First-principles data

formula; space group; method; remark; formation energy referenced to the I4mm phases of BaMg₂AgIn and BaMg₂CuIn [meV per atom]
orthorhombic Ba₃Mg₆CuAg₂In₃; Fmm2; DFT-LDA; doubtful: it includes the strain energy of another functional's geometry; 0.234